Computed values

Within PBE+D3(BJ), aluminum thiophosphate (AlPS4) in P222 is found to have an energy relative to the P-42c phase of 21.72 meV/atom.